Computed values

Formula & System & Functional & Remark & log_10 r for barrier crossing from the gas phase (r in s⁻¹ per unoccupied site, p = 1 Torr, T = 200 °C) & log_10 r for barrier crossing from the gas phase (r in s⁻¹ per unoccupied site, p = 1 Torr, T = 300 °C) & log_10 r for barrier crossing from the gas phase (r in s⁻¹ per unoccupied site, p = 1 Torr, T = 400 °C) & log10(k/s⁻¹) from the adsorbed state at 100 °C & log10(k/s⁻¹) from the adsorbed state at 200 °C & log10(k/s⁻¹) from the adsorbed state at 300 °C \\
\hline
α-cristobalite SiO2(101) with 4.9 single silanols per nm² & reaction O-BCl2* + H2O2 → O-BCl(OOH)* + HCl (co-reactant's ligand exchange; following O-H* + BCl3 → O-BCl2* + HCl; the grafted B is bonded to one O of the surface), 1.63 nm² cell & transition-state theory on HSE06-D3(BJ)//r2SCAN+rVV10 & r2SCAN+rVV10 missed its lab check on barriers; the products lie above the transition state & 4.2 & 3.4 & 2.9 & 8.6 & 9.4 & 9.9 \\